First-principles data

Calculations on an ordered monolayer of the phosphonic acid C11H25O3P (R-PO(OH)2 → RPO3H* + ½ H2, R = undecyl) on unfunctionalized TiN(100) (4.48 molecules/nm², 2 per cell) with optB88-vdW on rev-vdW-DF2 geometries (remark: not checked against measurements; noisy by about 0.05 eV) yield a bare-surface work function Φ0 of 3.18 eV.
Calculations on the gas-phase reaction PH2(SiH3) → PH2 + SiH3 with PBE0-D3(BJ) yield a P-L bond length in the reactant (L = leaving ligand, bound through Si) of 2.255 Å, a total Mayer-Wiberg bond order to the leaving ligand of 1.02, a relaxed force constant of the bond that breaks of 190 N/m, a net Bader charge on the leaving group in the reactant of 0.55 e and a bond snapping energy (electronic, unrelaxed fragments) of 306 kJ/mol.
With r²SCAN, we obtain for tantalum diffusion via vacancies in Zr (zirconium) [P6_3/mmc] (substituting for Zr, as a complex with a vacant Zr site) (remark: not checked against measurements) a migration barrier within the (001) plane of 1.00 eV, an upper bound on the migration barrier for three-dimensional diffusion of 1.20 eV, a maximum saddle-point energy of the dopant-moving jumps, with the lowest dopant–vacancy pair as zero of 1.00 eV and a solute–vacancy binding enthalpy at 0 K (positive when the pair is bound) of 0.09 eV.
Calculations on the reaction Ir(MeCp)(chd)* → Ir(chd)* + (MeCp)* on Ir(211) (chd: 1,3-cyclohexadiene) with r²SCAN+rVV10//rev-vdW-DF2 (remark: the same calculation in rev-vdW-DF2 missed its lab check) yield an activation barrier relative to the adsorbed reactant of 0.87 eV and a transition-state energy referenced to the vapour-phase reactant of -4.71 eV.
Calculations on D011 NiAl3 (after r2SCAN structural relaxation, unit cell with c < a < b) with PBEsol yield a resistivity–mean free path product for transport along a, constant-λ approximation of 18.0 ×10⁻¹⁶ Ω m², a (ρ₀λ)_b, constant mean free path of 12.1 ×10⁻¹⁶ Ω m², a product of bulk resistivity and electron mean free path for current along c, with constant mean free path of 15.6 ×10⁻¹⁶ Ω m² and a ρλ product (constant mean free path, from the direction-averaged conductivity) of 14.8 ×10⁻¹⁶ Ω m².
With ωB97M-V//ωB97X-D3(BJ), we obtain for the dissociation of TaFCl2 into TaFCl and Cl in the gas phase (remark: not checked against measurements; a ground state's spin is unsure; spin-contaminated) an energy required to break the bond at T = 0 K of 5.03 eV.
With ωB97M-V//ωB97X-D3(BJ), we obtain for the gas-phase reaction BH2(CO)⁻ → BH(CO) + H⁻ (remark: not checked against measurements) an energy of dissociation at 0 K of 4.18 eV.
Calculations on an O atom (neighbours Ga at 1.99 Å (which has 5 O), Zn at 2.10 Å (5 O), In at 2.16 Å (6 O), In at 2.27 Å (6 O); 6.46 Å from the defect) at interstitial H (charge 0; as H on metal; nearest metals Ga at 1.8 Å, In at 2.0 Å, Zn at 2.4 Å, In at 2.5 Å and Ga at 2.8 Å) in amorphous phase of In-Ga-Zn-O with 3:2:1 cation stoichiometry with HSE06 on r²SCAN geometries (remark: a learned potential made the glass; the structure isn't a minimum in HSE06; this form is never the stable one in HSE06) yield an isotropic ¹⁷O hyperfine constant a_iso of -12.3 MHz, a smallest-magnitude principal value of the ¹⁷O hyperfine tensor of 3.4 MHz, an oxygen-17 principal hyperfine parameter A of intermediate magnitude of 3.9 MHz and an oxygen-17 principal hyperfine parameter A of largest magnitude of -44.3 MHz.
With HSE06, we obtain for Al3Zr2 [Fdd2] (after r2SCAN structural relaxation, unit cell with c < a < b) a ballistic conductance per unit area across the (001) plane of 0.473 ×10¹⁵ S/m², a ballistic conductance per unit area across the (100) plane of 0.351 ×10¹⁵ S/m², a ballistic conductance per unit area across the (010) plane of 0.299 ×10¹⁵ S/m², a ballistic conductance per unit area across the (110) plane of 0.330 ×10¹⁵ S/m², a ballistic conductance per unit area across the (101) plane of 0.434 ×10¹⁵ S/m² and a ballistic conductance per unit area across the (011) plane of 0.450 ×10¹⁵ S/m².
With r²SCAN, we obtain for ZrO2 + 6.25 at.% Ga (cation basis), orthorhombic Pbca, antipolar, with 1.56% of O sites empty to balance the dopant charge (zero pressure, one Zr30Ga2O63 SQS) (remark: not checked against measurements) a minimum pseudocubic lattice parameter of 5.037 Å, an intermediate-length cell edge in the pseudocubic setting of 5.098 Å and a longest pseudocubic lattice parameter of 5.248 Å.
Calculations on Sn7Cu2Ca6 [C2/m] (r²SCAN geometry, b < c < a setting) with PBEsol + Boltzmann transport with a constant mean free path (remark: the same calculation in r2SCAN missed its lab check; so anisotropic that a polycrystal's value can lie far from the mean) yield an apparent carrier conc. n_Hall at 295 K (from magnitude of avg. RH) of 0.607 ×10²² cm⁻³ and a carrier Hall mobility normalised to a mean free path of 1 nm at 295 K of 3.59 cm²/(V s).
Calculations on the 8-cation-layer CeO2(110) slab (fluorite, Fm-3m) in vacuum (surface loading of 1 H2O for every 42 Å² of each face) with r²SCAN+rVV10 (remark: not checked against measurements; sensitive to the arrangement of H) yield a Δd_1,2/d_bulk (cation layers counted from the higher-vacuum-level face) of -5.7 %, a Δd_2,3/d_bulk (cation layers counted from the higher-vacuum-level face) of 2.7 %, a Δd_3,4/d_bulk (cation layers counted from the higher-vacuum-level face) of -1.2 %, a Δd_4,5/d_bulk (cation layers counted from the higher-vacuum-level face) of 1.0 %, a Δd_5,6/d_bulk (cation layers counted from the higher-vacuum-level face) of -1.2 % and a Δd_6,7/d_bulk (cation layers counted from the higher-vacuum-level face) of 2.7 %.
Calculations on the I2 stacking fault on (0001) in InN [P63mc] (under 3% compressive strain along the plane's normal, counting the work against that constant stress) with PBEsol on r²SCAN geometries yield an electron potential energy discontinuity at the fault, positive if higher on the cation-face side of -0.232 eV.
Calculations on monolayer GeS (SnS type) (at -1% biaxial strain, uniform polarization reversal at fixed lattice, at the transition state) with r²SCAN+rVV10 (remark: not checked against measurements) yield a minimum Ge–S distance for 5-fold coordinated Ge of 2.33 Å and a largest Ge-S separation within the 5-atom coordination shell of Ge of 3.34 Å.
Calculations on a Ga atom (neighbours O at 1.81, 1.82 and 1.85 Å; nearest metal Zn at 3.05 Å; 1.92 Å from the defect) at an O vacancy (charge +1; the missing O was bonded to 2 Ga and 2 Zn; nearest metals Ga at 1.7 Å, Ga at 1.9 Å, Zn at 2.5 Å, Zn at 3.3 Å and Zn at 3.7 Å) in low-density amorphous InGaZnO4 (5.24 g/cm³) with HSE06 on r²SCAN geometries (remark: not checked against measurements; a learned potential made the glass; this method's Ga and In couplings were 30 to 70% too small in two measured radicals; the isotropic part lacks core polarization; this form is never the stable one in HSE06) yield an isotropic ⁶⁹Ga hyperfine interaction A_iso of 563 MHz, a principal hyperfine parameter Aii(⁶⁹Ga), smallest by absolute value of 521 MHz, a principal ⁶⁹Ga hyperfine coupling constant of intermediate magnitude of 525 MHz and a ⁶⁹Ga hyperfine tensor eigenvalue of greatest magnitude of 643 MHz.
Calculations on SiH3(NiPr2) adsorbed on a free monolayer of WSe2 (coverage 0.66 per nm², intact) with r²SCAN+rVV10 yield a net Bader charge of the adsorbate of -0.02 e and an adsorption-induced vacuum level shift of 0.23 eV.
Calculations on a C atom (bonded to 3 H and Si; one of 3 alike) of intact adsorbed SiMe3(NMe2) on adsorbate-free CoSi2(111) cut to expose an intact Si-Co-Si sandwich layer (surface coverage 0.91 nm⁻²) with RPBE ΔSCF on r²SCAN+rVV10 geometries (remark: not checked against measurements; the hole is probably overscreened in this small cell) yield a C 1s core-level shift vs. C bound to 3 H and Si in gas-phase DMATMS after adding the work function of the adsorbate-free surface of -0.20 eV.
Calculations on a hydrogen substitutional on oxygen (HO) in ZrSiO4 (zirconium silicate) [I4_1/amd] with DD-RSH-CAM (remark: the carriers may be the host's own; this method missed its lab check on levels) yield a zero-phonon line (ZPL) for hole capture at q = 0 of 6.45 eV, a reorganisation energy λ for hole capture by a centre of charge 0 of 0.96 eV, a mean energy of the phonons coupled to hole capture by a centre of charge 0 of 98 meV, a lower bound on the electron–phonon coupling strength (Huang–Rhys S) for hole capture at defect charge 0 of 9.8, a ΔEb (classical, nonradiative hole capture, q = 0) of 7.85 eV and a peak emission energy Eem for hole capture at charge 0 (if radiative) of 5.49 eV.
Calculations on an inhibitor layer of pyridine (bound by pyridine → pyridine*) on a-Ta2O5 with a surface OH coverage of 4.7 per nm² (1.27 nm² supercell) with r²SCAN+rVV10 (remark: this method missed its lab check on layers' densities and losses; one more molecule would fit; one patch of a glass that a learned potential made; the slab has a lower form) yield a saturation uptake per unit area, until sites run out or further molecules gain over 0.5 eV less than the first of 1.6 molecules per nm².
With r²SCAN+rVV10 with HSE06 band edges, we obtain for a nitrogen substitutional on arsenic (NAs) in zinc-blende indium arsenide (under the most favourable growth conditions for the dopant, Δμ_N = -1.03 eV and Δμ_As = -0.72 eV relative to the elemental phases) (remark: not checked against measurements) an energy of formation for net charge 0 with the electron chemical potential at the VBM of 1.85 eV, an energy of formation for net charge -1 with the electron chemical potential at the VBM of 2.97 eV and a defect formation energy at mid-gap of 1.85 eV.
With rev-vdW-DF2, we obtain for Ti(CH3CH(CH3)O)(CH3C(CH3)O) adsorbed on Al-terminated Al3Ti(110) (remark: the program warned about an electronic state) a net Bader charge of the adsorbate of -1.21 e, a work function change upon adsorption at one adsorbate per 1.4 nm² of -0.68 eV and a highest-frequency harmonic mode of the adsorbate of 3016 cm^-1.
With BEEF-vdW on rev-vdW-DF2 geometries, we obtain for an ordered monolayer of the thiol C8H18S (R-SH → RS* + H*, R = octyl, H* on a surface anion) on unmodified HfO2(-111) in the monoclinic phase (remark: not checked against measurements; a small difference, which magnifies errors; at one density or more, protons moved, so the layer isn't quite the equation's product) a differential reaction energy per molecule from 2.29 to 4.58 molecules/nm² (negative = favorable) of -0.6 eV.
With transition-state theory on r²SCAN+rVV10, we obtain for the reaction N-H* + Ru(EtCp)2 → N-Ru(EtCp)* + EtCpH (Ru(EtCp)2 = bis(ethylcyclopentadienyl)ruthenium) at a full inhibitor layer of CF3COOH (bound by CF3COOH + NH2* → C2O2F3* + NH3; 3.4 per nm²), less one molecule per cell, on amorphous Si3N4 surface with 4.3 NH2 nm⁻² and 4.3 NH nm⁻² (1.16 nm² surface unit cell, gas-phase pressure of 10 Pa) (remark: not checked against measurements; its edge-sharing tetrahedra may be unusually reactive; one patch of a glass that a learned potential made; the slab has a lower form; with estimated vibrations) a log10 of the desorption rate constant of the gaseous product in s⁻¹ at 250 °C of 9.4 and a decadic logarithm of the reaction probability per incident molecule at 250 °C of -25.3.
With harmonic transition-state theory on RPBE//rev-vdW-DF2, we obtain for the reaction HF* → F* + H* on Al-terminated θ-CuAl2(001) precovered with 10.9 F per nm² (surface cell area 1.46 nm²) (remark: the surface itself rearranges; the layer rearranges into a lower form than its reference; the layer has a lower arrangement that the search missed; the barrier may be too high, as the path starts above the reactants' lowest state; counts from the reactant's rearranged layer; the top may be too high, as its layer is in a higher form than the reactant's; the search may have missed a lower arrangement of the layer; may include a further rebuilding of the surface; the saddle is mainly another motion than the bond's breaking) a 200 °C forward rate constant, log10(k/s⁻¹) of 5.6, a 300 °C forward rate constant, log10(k/s⁻¹) of 7.2 and a 400 °C forward rate constant, log10(k/s⁻¹) of 8.3.